Sr2MgSbAs in Cmc21 / r2SCAN / average nearest-neighbor distance around As (CN = 2): 2.678 angstrom
Sr4Au4As3P in Imm2 / PBEsol / average nearest-neighbor distance around As (CN = 2): 2.489 angstrom